Calculated properties

tetragonal RuIrNi2Si8 (ruthenium iridium nickel silicide) (space group P4/mmm) was studied in BLYP, where its formation energy equals -0.19 eV/atom.
Within TASK, orthorhombic GeHfO4 (space group Cmmm) is found to have a theoretical smallest direct gap of 2.982 eV.
Within DFT-r2SCAN, orthorhombic Sc2Ru4BCSi2 (space group Amm2) is found to have a lowest optical phonon frequency at Γ (imaginary shown as negative) of 64.57 cm⁻¹.
Within PBEsol+DMFT, tetragonal Zr2TiAu intermetallic (space group P42/mmc) is found to have a largest lasting magnetic moment of any d shell in the paramagnetic regime of 0.345 μ_B, a highest instantaneous on-site magnetic moment of the d electrons of 1.680 μ_B and a quasiparticle mass renormalization of 1.168.
Within DFT-PBEsol, orthorhombic YRhPt intermetallic (space group Imma) is found to have a formation energy of -0.93 eV/atom.
rhombohedral Al2B3P4N (space group R3m) was studied in DFT-r2SCAN, where its lowest optical phonon frequency at Γ (imaginary shown as negative) equals -180.2 cm⁻¹.
monoclinic Pd3PtGe4 (palladium platinum germanide) (space group Pm) was studied in PET-MAD-S 1.6 (machine-learned potential), where its average volume per atom equals 16.3 Å³ per atom.
Na3Ba2CaP2As (space group Amm2) (on the lattice of Na3Ba2CaP2Sb) was studied in DFT-r2SCAN, where its lowest optical phonon frequency at Γ (imaginary shown as negative) equals 61.78 cm⁻¹, its average high-frequency dielectric constant equals 7.473 and its polarization-averaged long-wavelength refractive index equals 2.734.